{"compound": "Ga dangling bond (back-bonds to two As and one O) near Al2O3 on In0.5Ga0.5As(001) with a cation-terminated surface", "system": "0.5 Å into the In0.5Ga0.5As from interface 1, the upper cation-terminated (001) face of In0.5Ga0.5As against Al2O3, total charge +1, reaction: Ga-H → bare Ga + H in a nearby bond", "method": "HISS", "remark": "one path at one site in one model; the bonds that change differ from those named; a higher saddle may be missing; not checked against measurements", "energy of the transition state relative to the neutral passivated site alone and a hole at the valence edge of In0.5Ga0.5As [eV]": 1.56}